{"compound": "cubic AlP", "space_group": "Fd-3", "method": "r2SCAN", "optical dielectric constant calculated with r2SCAN": 4.73, "experiment": "AlP (F-43m): electronic permittivity 7.54"}